Simulation summary

PBEsol run on ordered NiSi0.25Ge0.75 (No. 6), -2.25% biaxial strain in the (010) plane finished: longest distance from Si to its first shell of neighbours = 2.411 Å, strain normal to the (010) plane = 2.969 %
PBE0@PBE run on tetragonal CsAuCl3 perovskite (I4/mmm) finished: computed band gap = 2.0 eV
PBEsol run on corundum-type In2O3 finished: mean electron effective mass = 0.15 m_e; vs experiment: In2O3 (cubic, Ia-3): electron mass = 0.3 m_e
MACE-MPA-0 (machine-learned potential) run on Ni10Zn3Si3 (Amm2), +0.75% biaxial strain in the (010) plane finished: energy relative to the unstrained cell = 0.459 meV/atom, mean in-plane stress, positive in tension = 0.854 GPa
RPBE run on Al3GePd3Pt (No. 146), +1.6% biaxial strain in the (0001) plane finished: density of states within about 0.2 eV of the Fermi level = 0.234 states/eV per atom
LDA run on Fe3Hf (No. 166) finished: density of states within about 0.4 eV of the Fermi level = 1.355 states/eV per atom, spin polarisation near the Fermi level = -56.79 %, largest spin moment on one atom = 1.993 μB
PBE run on PbSi2N4 (Cc) finished: volume = 12 Å³/atom
optB88-vdW run on Cs2FeMnS4 (No. 44), -2% biaxial strain in the (001) plane (remark: not the ground state) finished: largest spin moment on one atom = 2.210 μB
PBE0@PBE run on Bi2InSbS6, sheet finished: computed band gap = 2.2 eV
PBEsol run on Al3O6Sc (No. 146) finished: volume = 9 Å³/atom
LDA run on β-RuTa (remark: without LO-TO splitting) finished: highest zone-center phonon frequency = 141 cm-1
r²SCAN+rVV10 run on AsB2Ga2N3 (No. 25), at 1 GPa finished: computed band gap = 1.1 eV